Ba2GeO6Zr in Fm-3m by hybrid DFT (HSE06) -> calculated E_g 5.68 eV
AlCSc2Ti in P4/mmm by hybrid DFT (HSE06) -> calculated E_g 0.00 eV